C3 O9 Sc2 [I213], holes in the valence band | HSE06 with spin–orbit coupling (remark: The holes are so heavy that they may hop rather than move in bands, which the calculation assumes) | Seebeck coefficient S at T = 900 K and doping concentration 1e+18 cm⁻³: 899 uV/K | Seebeck coefficient S at T = 900 K and doping concentration 1e+19 cm⁻³: 700 uV/K | Seebeck coefficient S at T = 900 K and doping concentration 1e+20 cm⁻³: 502 uV/K | Seebeck coefficient S at T = 900 K and doping concentration 1e+21 cm⁻³: 303 uV/K
Ba2 O6 Rh1 Te1 [R-3m], electrons in the conduction band | r2SCAN with spin–orbit coupling (remark: The undoped crystal's own electrons and holes change the coefficient by 10 μV/K or more up to 10¹⁸ per cm³ at 600 K and up to 10¹⁹ at 900 K, and the second set's often at heavier doping and lower temperature too. Those values, of which some even have their sign reversed, hang on the gap, and on giving electrons and holes the same relaxation time. r2SCAN usually makes a gap too narrow. HSE06 gives these bands a gap of 1.47 eV) | Seebeck coefficient S at T = 900 K and doping concentration 1e+18 cm⁻³: 288 uV/K | Seebeck coefficient S at T = 900 K and doping concentration 1e+19 cm⁻³: -428 uV/K | Seebeck coefficient S at T = 900 K and doping concentration 1e+20 cm⁻³: -381 uV/K | Seebeck coefficient S at T = 900 K and doping concentration 1e+21 cm⁻³: -186 uV/K
Ag2 Ga2 S1 Te3 [C2], electrons in the conduction band | r2SCAN with spin–orbit coupling | Seebeck coefficient S at T = 900 K and doping concentration 1e+18 cm⁻³: -372 uV/K | Seebeck coefficient S at T = 900 K and doping concentration 1e+19 cm⁻³: -194 uV/K | Seebeck coefficient S at T = 900 K and doping concentration 1e+20 cm⁻³: -99 uV/K
C1 F1 K1 O3 Zn1 [P-6c2], electrons in the conduction band | r2SCAN with spin–orbit coupling | Seebeck coefficient S at T = 900 K and doping concentration 1e+18 cm⁻³: -568 uV/K | Seebeck coefficient S at T = 900 K and doping concentration 1e+19 cm⁻³: -371 uV/K | Seebeck coefficient S at T = 900 K and doping concentration 1e+20 cm⁻³: -184 uV/K
NaSnP [P63mc], electrons | HSE06 with spin–orbit coupling | Seebeck coefficient S at T = 900 K and doping concentration 1e+18 cm⁻³: -581 uV/K | Seebeck coefficient S at T = 900 K and doping concentration 1e+19 cm⁻³: -441 uV/K | Seebeck coefficient S at T = 900 K and doping concentration 1e+20 cm⁻³: -249 uV/K | Seebeck coefficient S at T = 900 K and doping concentration 1e+21 cm⁻³: -89 uV/K
Ba1 F6 Ge1 [R-3m], holes in the valence band | HSE06 with spin–orbit coupling | Seebeck coefficient S at T = 900 K and doping concentration 1e+18 cm⁻³: 792 uV/K | Seebeck coefficient S at T = 900 K and doping concentration 1e+19 cm⁻³: 594 uV/K | Seebeck coefficient S at T = 900 K and doping concentration 1e+20 cm⁻³: 396 uV/K | Seebeck coefficient S at T = 900 K and doping concentration 1e+21 cm⁻³: 202 uV/K
SrCl2·6H2O [P321], electrons in the conduction band | HSE06 with spin–orbit coupling | Seebeck coefficient S at T = 900 K and doping concentration 1e+18 cm⁻³: -537 uV/K | Seebeck coefficient S at T = 900 K and doping concentration 1e+19 cm⁻³: -341 uV/K | Seebeck coefficient S at T = 900 K and doping concentration 1e+20 cm⁻³: -158 uV/K
pyrochlore Sc2Si2O7 [Fd-3m], holes | HSE06 with spin–orbit coupling | Seebeck coefficient S at T = 900 K and doping concentration 1e+18 cm⁻³: 848 uV/K | Seebeck coefficient S at T = 900 K and doping concentration 1e+19 cm⁻³: 649 uV/K | Seebeck coefficient S at T = 900 K and doping concentration 1e+20 cm⁻³: 451 uV/K | Seebeck coefficient S at T = 900 K and doping concentration 1e+21 cm⁻³: 251 uV/K